monoclinic gallium(III) oxide, Zr–O defect pair (Zr_Ga–O_i), charge 0, spin 1/2, on the Ga site with 6 O at a mean 2.00 Å, about C1 symmetry, nucleus: Ga with 6 O at 1.86 to 2.18 Å, 3.35 Å from the atom with the most spin | r2SCAN on HSE06 geometries (remark: this charge is never the stable one) | quadrupole coupling eQVzz/h of ⁶⁹Ga -24.5 MHz | net spin on the atom (in its Voronoi cell) -0.002 electrons